{"formula": "uncovered β-Si3N4(0001)", "case": "reaction Hf(NMe2)3* → Hf(NMe2)2* + NMe2* (further dissociation; following Hf(NMe2)4 → Hf(NMe2)3* + NMe2*; the grafted Hf is bonded to one N of the surface), 1.50 nm² simulation cell", "xc": "r2SCAN+rVV10", "remark": "other bonds change too; the initial surface has a lower form", "zero-point vibrational energy (ZPVE) correction to the reaction energy [eV]": 0.01}
{"formula": "bare amorphous InGaZnO4", "case": "etch step HCl(g) → Cl (on 2 Zn) + H (on 1 O) (HCl splitting its H-Cl bond, starting over In and O), 1.16 nm² cell", "xc": "r2SCAN+rVV10", "remark": "one patch of a glass that a learned potential made", "ΔE_ZPE for the reaction, from isolated reactants to product [eV]": 0.17}
{"formula": "a-La2O3", "case": "reaction La-O + HF → La-F + H-O of one molecule with one La-O bond, local geometry of one bond selected for a low transition state: length 2.36 Å, La–O–La angles involving it 106° and 106°, 6 O nearest neighbours at the attacked La, 3 La at the leaving O", "xc": "r2SCAN+rVV10", "remark": "a learned potential made the glass; other bonds change too; the molecule falls apart with no barrier; the attacked bond doesn't fully break", "ZPE correction to the reaction energy (from the gas-phase molecule and pristine glass) [eV]": 0.08}
{"formula": "otherwise clean Si(001)-2×1, strained by −3.0% in its plane", "case": "reaction SiH2* → SiH* + H* (decomposition of an adsorbed fragment; the group's H moves to a surface Si atom that is bonded to its site) bridging neighbouring atoms of two dimers in one row (Si and Si), 2.22 nm² cell", "xc": "r2SCAN+rVV10", "remark": "a state with two lone dangling bonds may have a lower, spin-polarized form; its electronic state is in doubt", "zero-point vibrational energy (ZPVE) correction to the reaction energy [eV]": -0.03}